[PBEsol + Boltzmann transport with a constant mean free path] intermetallic Li2RhIn (space group F-43m, #216), crystal structure from r2SCAN (remark: not checked against measurements): transverse orbital magnetoresistance Δρ/ρ at Bλ = 100 T nm (averaged over three axes) = 0.60 %, transverse orbital magnetoresistance Δρ/ρ at Bλ = 1000 T nm (averaged over three axes) = 21 %, orbital LMR at B × MFP = 100 T nm (mean of three axes) = 0.21 %, orbital LMR at B × MFP = 1000 T nm (mean of three axes) = 5.3 %
[HSE06 on r²SCAN+rVV10 geometries] B1-phase AlN with Yb occupying 4.17% of cation sites, cell and ions relaxed to zero stress, single Al46Yb2N48 SQS cell (remark: this method missed its lab check; 4f levels left out): computed E_gap (counting any defect levels) = 5.4 eV
[RPBE//rev-vdW-DF2] Zn(C2H5)(hfac) on Cu(111), hfac: hexafluoroacetylacetonate (remark: the same calculation in rev-vdW-DF2 missed its lab check): adsorption energy (negative values indicate binding) = 0.45 eV, energy of formation from Zn(s), CH4(g), H2O(g), HF(g) and H2(g) = 13.30 eV
[HSE06 on r²SCAN geometries] a-InGaZnO4 (low density, 4.75 g/cc), O atom (bonded to 2 In, 1 Ga and 1 Zn; 3.92 Å from the defect) at interstitial H (charge +1; as a hydroxyl; nearest metals Ga at 2.5 Å, Ga at 2.5 Å, Zn at 2.6 Å, In at 2.9 Å and In at 3.2 Å) (remark: such values missed their lab check; a learned potential made the glass; the structure isn't a minimum in HSE06): C_Q (e²qQ/h) of ¹⁷O = -2.78 MHz
[binary-encounter-Bethe (BEB) theory on Hartree-Fock orbitals with an ωB97M-V threshold] gaseous As(SiH3), name: (silyl)arsenic (remark: not checked against measurements): total ionisation cross section σ_ion for 10 eV electrons = 0.256 Å², total ionisation cross section σ_ion for 12 eV electrons = 1.11 Å², total ionisation cross section σ_ion for 15 eV electrons = 2.55 Å², total ionisation cross section σ_ion for 20 eV electrons = 4.78 Å², total ionisation cross section σ_ion for 30 eV electrons = 7.47 Å², total ionisation cross section σ_ion for 50 eV electrons = 8.87 Å²
[r²SCAN+rVV10] alpha-cristobalite SiO2 (101) surface carrying 4.9 × 10¹⁴ single silanols/cm², band of the bend of OH bonded to Si (mixed with the motion of the slab's own bonds; Si-O stretch of OH bonded to Si; 2 modes per cell) at the reacting site before the step O-H* + GaMe3 → O-GaMe2* + CH4, lateral cell size 1.6 nm² (remark: such values missed their lab check in r2SCAN+rVV10): harmonic wavenumber of the lowest mode in the band = 957 cm^-1, upper end of the band's harmonic frequency range = 983 cm^-1
[ωB97M-V/SMD//B3LYP-D4 with no outer waters] aqueous conversion of [Fe(C2H8N2)(H2O)4]²⁺ (octahedral, quintet, ligand bound by 2 amine N) to [Fe(C2H8N2)(H2O)3]²⁺ (trigonal bipyramidal, quintet, ligand bound by 2 amine N), balanced by liquid water; ligand, in any protonation state: ethylenediamine (remark: not checked against measurements): standard free energy change ΔG° at 25 °C = 16.1 kJ/mol
[ωB97M-V//ωB97X-D3(BJ)] gas-phase release of a singly charged bromine cation from SiHBr2⁺ to form SiHBr (remark: not checked against measurements): 0 K dissociation energy = 6.63 eV
[RPBE//rev-vdW-DF2] surface decomposition of SiF4* to SiF3* + F* on the Si termination of NbSi2(10-12): activation energy from the adsorbed reactant = 0.88 eV, transition-state energy relative to the gas-phase reactant = 0.96 eV
[r²SCAN+rVV10] hydrogenated amorphous silicon carbonitride (SiCN:H) with 21% H (modelled as Si46N32C26H28), one NH3 molecule, at one cell's lowest site, centred 0.4 Å from the nearest atom of the undisturbed glass, closest contact N to Si 1.86 Å, at rest (remark: the glass is a bond-switching model; bonds of the glass change; for the intact gas, which may also react with the glass; counted from a lower form of the glass): net Bader charge on the molecule = -0.02 e, greatest distance between bonded atoms of the molecule = 1.041 Å, largest shift in position of a host atom = 3.17 Å, deformation energy of the glass = 0.64 eV
[r²SCAN+rVV10 with PBEsol's Born charges and ε∞] perovskite SrTiO3:Zr (1 Zr_Ti per 4 f.u.), single-domain (001) film strained to match SrMoO3, space group P1, pseudocubic frame with a ≤ b, at 0 K and constant strain (remark: this method missed its lab check; for one orientation of the dopants; the cell is polar, so this may be a frozen ferroelectric's response; omits the quantum motion that keeps real SrTiO3 non-polar): large-signal out-of-plane permittivity over ±1 MV/cm = 52.0, change in out-of-plane polarization from 0 to 1 MV/cm, for the stiffer sign of the field = 3.97 μC/cm2, capacitive energy density at 1 MV/cm (E ⊥ film plane, stiffer bias direction) = 1.93 J/cm³
[r²SCAN-D4/SMD//B3LYP-D4 with 12 explicit outer waters] C5H7O2⁻ binding to [Bi(H2O)8]³⁺ in water to give [Bi(C5H7O2)(H2O)6]²⁺ with release of 2 H2O, ligand, in any protonation state: acetylacetonate (remark: the same calculation in ωB97M-V/SMD missed its lab check; the method's mean absolute error on like measurements is 1.9 log units): lg K for complex formation at 25 °C = 9.7
[DFT-r2SCAN] Σ97 (978)[11-2] symmetric tilt grain boundary in bcc Ta (remark: not checked against measurements): ideal brittle fracture energy of the perfect lattice on the GB planes = 5.90 J/m²
[DFT-r2SCAN] V_O + 2 F near the a-SiO2/a-InGaZnO4 interface, 0.7 Å into the a-InGaZnO4 from interface 2 (remark: one site in one model; a lower structure may be missing; not checked against measurements): ΔE_pass relative to F2 molecules, E_F at mid-gap of a-InGaZnO4 (negative = exothermic) = -6.04 eV, passivation reaction energy using 2 HF as the source and giving off H2 (negative for exothermic), with E_F at mid-gap of amorphous InGaZnO4 = -0.40 eV
[ωB97M-V/SMD//B3LYP-D4] the aqueous reaction Si(OH)3(CH3) + HF → CH4 + SiF(OH)3, undissociated molecules at 1 mol/L in pure water, no explicit solvent (remark: checked against only a few measurements; the continuum hydrates HF too weakly): ΔG of reaction (25 °C) = -133.4 kJ/mol, electronic energy change of the reaction = -130.0 kJ/mol
[r²SCAN+rVV10] a free-standing (111) film of 8 cation layers cut from polar orthorhombic (Pca21) HfO2, polar axis c, with 1 × (F⁻ added on the positive face and O replaced by F on the negative face) per 45 Å² cell (remark: not checked against measurements): average bond length of 2-fold coordinated F at the negative polar surface = 2.16 Å, mean net atomic charge from Bader analysis for fluorine bonded to 2 cations on the face at the negative end of the polarisation = -0.78 e, average bond length of 2-fold coordinated O at the negative polar surface = 1.99 Å, mean net atomic charge from Bader analysis for oxygen bonded to 2 cations on the face at the negative end of the polarisation = -1.26 e, average bond length of 3-fold coordinated O at the negative polar surface = 2.14 Å, mean net atomic charge from Bader analysis for oxygen bonded to 3 cations on the face at the negative end of the polarisation = -1.33 e
[r²SCAN-D4//ωB97X-D3(BJ)] the gas-phase dissociative electron attachment e⁻ + SnCl3(OPh) → SnCl2(OPh)⁻ + Cl (remark: not checked against measurements): thermochemical threshold E_th(0 K) = -0.53 eV
[CCSD(T)//ωB97X-D3(BJ)] dissociative electron ionisation of an isolated Sc(OH)3 molecule into Sc(OH)2⁺, neutral OH and 2 outgoing electrons (remark: not checked against measurements): thermochemical threshold E_th(0 K) = 11.61 eV
[r²SCAN+rVV10] wurtzite Al0.75Sc0.25N with Zn on 8.33% of the cation sites and Ti on 8.33% of the cation sites, stress-free, one quasi-random Al28Sc12Ti4Zn4N48 cell: effective coordination of Al atoms = 3.9, average bond distance of Al to its bonded neighbors = 1.899 Å, effective coordination of Ti atoms = 4.0, average bond distance of Ti to its bonded neighbors = 1.924 Å, effective coordination of Sc atoms = 4.0, average bond distance of Sc to its bonded neighbors = 2.079 Å
[rev-vdW-DF2] Al(acac)(CH3) adsorbed on Mo(111), acac: acetylacetonate: shortest adsorbate-to-substrate Al–Mo bond distance = 2.63 Å, shortest adsorbate-to-substrate C–Mo bond distance = 2.19 Å, shortest adsorbate-to-substrate O–Mo bond distance = 2.17 Å, intramolecular Al–C bond length of the adsorbed species = 2.12 Å, longest intra-adsorbate C-C bond length = 1.52 Å, intramolecular Al–O bond length of the adsorbed species = 1.86 Å
[ωB97M-V//ωB97X-D3(BJ)] the gas-phase dissociative ionization e⁻ + CHF=CH → C2HF⁺ + H + 2 e⁻, parent molecule: 2-fluorovinyl radical (remark: not checked against measurements): thermochemical threshold E_th(0 K) = 13.03 eV
[RPBE on r²SCAN geometries] niobium phosphide NbP (space group I41md, #109), slip by [100] on (010), glide plane in the 1.67 Å interlayer gap (remark: not checked against measurements): unstable stacking energy, atoms relaxed only perpendicular to the fault plane = 2336 mJ/m²
[rev-vdW-DF2//r²SCAN+rVV10] originally bare (010) face of alpha-MoO3 after uptake of 3.1 HF molecules per square nanometer, removal of one surface atom as H2O(g), lateral cell area of 1.29 nm² (remark: not checked against measurements; an upper bound; the slab may be too thin): removal energy of the most easily removed site found, with surface species providing any ligands = 1.09 eV
[PBE0-D3(BJ) on r²SCAN+rVV10 geometries] amorphous sp²-bonded BN, reaction B-N + HF → B-F + H-N of one molecule with one B-N bond, at one 1.44 Å bond picked as typical, with the attacked B bonded to 3 N, and the leaving N to 3 B at angles of 104° and 120° to the bond (remark: the same calculation in r2SCAN+rVV10 missed its lab check on reaction energies; the glass is a bond-switching model; the molecule falls apart with no barrier): energy of the product minus that of the free molecule plus the empty glass = -0.73 eV